| Crystal | Space group | Theory | Shear elastic modulus [GPa] | Elastic modulus (E) [GPa] |
|---|---|---|---|---|
| tetragonal In₂SiTe | I4̄2d | r2SCAN+rVV10 | 22 | 58 |